r2SCAN+U and HSE06 run on ferrobustamite (Ca5FeSi6O18) finished: centre of the most intense infrared absorption band = 940 1/cm, integrated intensity of the strongest infrared absorption band = 2074 km/mol, infrared intensity sum = 20713 km/mol, highest polar longitudinal optical phonon frequency = 1134 1/cm
r2SCAN+U run on Sr4Fe4O11 [Cmmm] finished: RMS atomic displacement (O, a axis, 298 K) = 0.093 Å, RMS atomic displacement (O, b axis, 298 K) = 0.081 Å, u_rms,∥c(O, 298 K) = 0.085 Å
r2SCAN+rVV10 and PBEsol+U run on ZnMnIn4S8 [Cm] finished: second-order elastic constant C11 = 58.8 GPa, second-order elastic constant C12 = 22.5 GPa, second-order elastic constant C13 = 23.9 GPa, second-order elastic constant C22 = 97.9 GPa, second-order elastic constant C23 = 43.3 GPa, second-order elastic constant C33 = 94.7 GPa
r2SCAN meta-GGA run on Ca2PdO4 [Pbam] finished: mean onsite force constant of the calcium atoms = 159 N/m, mean onsite force constant of the palladium atoms = 516 N/m, mean onsite force constant of the oxygen atoms = 182 N/m
r2SCAN+rVV10 run on MnAl2Te4 [I-4], at 600 K finished: lattice contribution to the thermal conductivity = 2.2 W/m·K, lattice thermal conductivity κl in the absence of isotopic disorder = 2.2 W/m·K, lattice thermal conductivity including grain-boundary scattering (100 nm grains) = 1.5 W/m·K, thermal diffusivity α (lattice only) = 1.7 mm²/s, CV = 1.29 MJ/(m³ K), Cv-weighted anharmonic phonon linewidth as % of frequency = 2.2
HSE06+SOC run on CaIn2O4 (calcium indium oxide) [Pnma], hole transport finished: Seebeck coefficient S at room temperature and doping concentration 1e+18 cm⁻³ = 770 uV/K, Seebeck coefficient S at room temperature and doping concentration 1e+19 cm⁻³ = 572 uV/K, Seebeck coefficient S at room temperature and doping concentration 1e+20 cm⁻³ = 374 uV/K, Seebeck coefficient S at room temperature and doping concentration 1e+21 cm⁻³ = 179 uV/K
r2SCAN+rVV10 run on CuIn5Se8 [P-42m] finished: Cu RMS displacement per axis at 298 K = 0.158 Å, In RMS displacement per axis at 298 K = 0.119 Å, Se RMS displacement per axis at 298 K = 0.119 Å
r2SCAN+U run on CaFeF5 [P2_1/c] finished: dω_max/dP = 8.6 cm-1/GPa, mode Grüneisen parameter γ of the highest optical phonon = 0.74, bulk modulus B = 53 GPa